hexagonal zirconium nitride (ZrN) (P-62m, No. 189), lattice fixed to that of ZrO | HSE12s | DOS within ~0.2 eV of E_F: 0.287 states/eV per atom
Mg2Hg2SSe3 (P3m1) | DFT-PBEsol | elastic modulus C44: 12.57 GPa | ν_H: 0.372 | longitudinal sound velocity v_l (polycrystalline): 3.546 km s⁻¹ | aggregate shear-wave velocity V_S: 1.599 km s⁻¹ | Debye temperature from elastic wave velocities: 179.6 K
LiBa2O6Br (Fm-3m) | PBEsol+D3(BJ) | formation energy from the elements: -1.62 eV atom⁻¹
trigonal niobium vanadium indium carbide (NbVInC) (P-3m1, No. 164) | DFT-PBEsol | elastic modulus C33: 277.1 GPa | elastic modulus C44: 111.1 GPa | ν_H: 0.242 | longitudinal sound velocity v_l (polycrystalline): 6.183 km s⁻¹ | aggregate shear-wave velocity V_S: 3.609 km s⁻¹ | Debye temperature from elastic wave velocities: 491.0 K
cubic lithium germanide (Li3Ge) (Fm-3m, No. 225) | PBEsol+SOC | DOS within ~0.2 eV of E_F: 0.327 states/eV per atom
tetragonal intermetallic Mg2Sc2Co (I4/mmm, No. 139), pressure: 8 GPa | DFT (LDA) | mean atomic volume: 16.8 Å³/atom
trigonal CdGeTeO6 (P-31c, No. 163) | DFT-PBEsol | calculated energy band gap: 1.87 eV
orthorhombic intermetallic CsKBi3 (Fmmm, No. 69) | PET-MAD-S 1.6 (machine-learned potential) (remark: doubtful: it relaxed to a cell whose proportions differ from the given one's by over 8%; without LO-TO splitting) | highest optical phonon frequency at Γ: 132 cm⁻¹